PBEsol predicts that a (100)-oriented Pb3SeTe2 surface in Pmmn, No. 59 (6.7 Å slab) has a specific surface energy of 0.54 J/m^2.

HSE06 gives the (101) surface of LaNi4Si2 in I4/mcm (7.7 Å film) (remark: doubtful: it includes the strain energy of another functional's geometry) a specific surface energy of 1.62 J/m^2.

rev-vdW-DF2 predicts that the (101) surface of BaY2O2 in I4/mmm (7.7 Å film) (remark: doubtful: it includes the strain energy of another functional's geometry) has a specific surface energy of 0.74 J/m^2.

HSE06 gives the (11-20) surface of Mg5Zn in P-6m2 (7.8 Å film) (remark: doubtful: it includes the strain energy of another functional's geometry) a specific surface energy of 0.70 J/m^2.

PET-MAD-S 1.6 (machine-learned potential) predicts that the (100) surface of Pb4SnSSe4 in I4/m (9.5 Å film) has a specific surface energy of 0.31 J/m^2.

PET-OMat-S (machine-learned potential) gives a (0001)-oriented Co3Ga2Al2 surface in R-3m, No. 166 (6.4 Å slab) a specific surface energy of 1.24 J/m^2.

PET-OMat-S (machine-learned potential) gives the (100) surface of WCrB in Immm (9.1 Å film) a specific surface energy of 3.90 J/m^2.

r2SCAN gives a (0001)-oriented Li3As surface in P6_3/mmc, No. 194 (3.9 Å slab) a specific surface energy of 0.50 J/m^2.

PBEsol gives a (100)-oriented BaAu2BiSb surface in P4/nmm, No. 129 (9.9 Å slab) a specific surface energy of 0.58 J/m^2.

HSE12s predicts that a (11-20)-oriented Ru2Co2NiAl5 surface in R-3m, No. 166 (6.1 Å slab) (remark: doubtful: it includes the strain energy of another functional's geometry) has a specific surface energy of 2.48 J/m^2.

PBEsol predicts that a (001)-oriented Mg8Ga surface in I4/mmm, No. 139 (8.8 Å slab) has a specific surface energy of 0.78 J/m^2.

HSE06 gives a (100)-oriented YIrPtSi2 surface in P4/nmm, No. 129 (8.2 Å slab) (remark: doubtful: it includes the strain energy of another functional's geometry) a specific surface energy of 1.92 J/m^2.